Crystal & Space group & Theory & Result \\
\hline
TiNbPtAl & Pmmm, orthorhombic & r2SCAN & number of electrons in occupied 3p states per Al atom 2.3; band center ε_3p − EF of occupied Al states -3.24 eV \\
LiPr₂(CN₂)₂F₃ & C2/c, monoclinic & r2SCAN & number of electrons in occupied 2p states per F atom 5.6; DOS-weighted average of E − E_VBM over occupied F 2p states -4.30 eV \\
trigonal indium(III) sulfide & - & r2SCAN+rVV10 & number of electrons in occupied 5s states per In atom 0.9; DOS-weighted average of E − E_VBM over occupied In 5s states -5.66 eV; number of electrons in occupied 5p states per In atom 1.5; number of electrons in occupied 3p states per S atom 4.6; DOS-weighted average of E − E_VBM over occupied S 3p states -2.01 eV \\
CaNi₃Ga₂ & P6/mmm, hexagonal & r2SCAN & number of electrons in occupied 3d states per Ni atom 8.9; band center ε_3d − EF of occupied Ni states -1.83 eV; number of electrons in occupied 4s states per Ga atom 1.3; band center ε_4s − EF of occupied Ga states -6.99 eV; number of electrons in occupied 4p states per Ga atom 2.6; band center ε_4p − EF of occupied Ga states -3.38 eV \\
Pd8GaSi2 & C2/m & r2SCAN & number of electrons in occupied 3p states per Si atom 2.6; band center ε_3p − EF of occupied Si states -4.70 eV \\
Ti₄Mo₂Ge₃C₃ & C2/c, monoclinic & r2SCAN & number of electrons in occupied 3d states per Ti atom 2.9; band center ε_3d − EF of occupied Ti states -2.84 eV; number of electrons in occupied 4d states per Mo atom 5.2; band center ε_4d − EF of occupied Mo states -3.50 eV; number of electrons in occupied 4s states per Ge atom 1.4; band center ε_4s − EF of occupied Ge states -9.00 eV \\
Ba₈CoTi₃Si₈O₃₂ & P4, tetragonal & r2SCAN+U & number of electrons in occupied 5p states per Ba atom 5.9; DOS-weighted average of E − E_VBM over occupied Ba 5p states -10.21 eV; number of electrons in occupied 3d states per Co atom 6.7; DOS-weighted average of E − E_VBM over occupied Co 3d states -4.85 eV; number of electrons in occupied 3d states per Ti atom 2.0; DOS-weighted average of E − E_VBM over occupied Ti 3d states -2.54 eV \\
rock salt scandium bismuthide & - & r2SCAN+rVV10 & number of electrons in occupied 3d states per Sc atom 1.8; band center ε_3d − EF of occupied Sc states -2.14 eV; number of electrons in occupied 6s states per Bi atom 1.7; band center ε_6s − EF of occupied Bi states -11.07 eV; number of electrons in occupied 6p states per Bi atom 4.0; band center ε_6p − EF of occupied Bi states -2.57 eV \\